First-principles data

1. YHf2Zr (space group Pmm2): PBEsol electronic density of states near the Fermi level (within about 0.2 eV) 0.821 states/eV per atom, mean magnitude of the group velocity on the Fermi surface 2.787 10⁵ m/s, modulus of rigidity (Hill average) 50.21 GPa, Young's modulus E in the Hill approximation 126.0 GPa, Poisson's ratio (Hill) 0.254, polycrystalline longitudinal elastic wave velocity vl 4.016 km/s
2. Zn2PtGa (space group F-43m): vdW-DF-cx electronic density of states near the Fermi level (within about 0.2 eV) 0.317 states/eV per atom, mean magnitude of the group velocity on the Fermi surface 8.280 10⁵ m/s